* polar orthorhombic (Pca21) HfO$_2$ with In on 6.25% of the cation sites and compensating vacancies on 1.56% of the O sites, single-domain (111) epitaxial film at 0% in-plane biaxial strain, single Hf$_{30}$In$_2$O$_{63}$ SQS, 1 ∥ long axis, 3 ∥ polarization defined relative to the fluorite phase: r2SCAN+rVV10 (remark: not checked against measurements) piezoelectric modulus e$_{33}$ -1.22 C/m2, piezoelectric modulus e$_{31}$ -1.42 C/m2, piezoelectric modulus e$_{32}$ -1.25 C/m2, piezoelectric modulus e$_{15}$ -0.15 C/m2, piezoelectric modulus e$_{24}$ 0.59 C/m2
* polar orthorhombic (Pca21) Hf$_{0.25}$Zr$_{0.75}$O$_2$ with Ba on 6.25% of the cation sites and compensating vacancies on 3.12% of the O sites, mechanically free, single Zr$_{23}$Hf$_7$Ba$_2$O$_{62}$ SQS, monodomain, long axis as 1, polarization as 3, sign of P taken from the fluorite reference: r2SCAN+rVV10 (remark: not checked against measurements) piezoelectric modulus e$_{33}$ -1.65 C/m2, piezoelectric modulus e$_{31}$ -1.57 C/m2, piezoelectric modulus e$_{32}$ -2.13 C/m2, piezoelectric modulus e$_{15}$ -0.33 C/m2, piezoelectric modulus e$_{24}$ 0.50 C/m2
* dysprosium-doped wurtzite AlN (33.3% of cation sites), fully relaxed, single Al$_{32}$Dy$_{16}$N$_{48}$ SQS, single domain: hybrid DFT (HSE06) (remark: not checked against measurements) piezoelectric modulus e$_{33}$ 1.96 C/m2, piezoelectric modulus e$_{31}$ -0.77 C/m2, piezoelectric modulus e$_{15}$ -0.39 C/m2, e$_{31}$,f -1.78 C/m2
* O-doped wurtzite Al$_{0.75}$Sc$_{0.25}$N with O on 6.25% of anion sites and charge-compensating vacancies on 2.08% of cation sites, (0001) film, biaxial strain ε = +2%, one Al$_{35}$Sc$_{12}$N$_{45}$O$_3$ quasirandom cell, no domain walls: DFT (LDA) (remark: not checked against measurements) piezoelectric modulus e$_{33}$ 2.88 C/m2, piezoelectric modulus e$_{31}$ -0.64 C/m2, piezoelectric modulus e$_{15}$ -0.17 C/m2, e$_{31}$,f -2.62 C/m2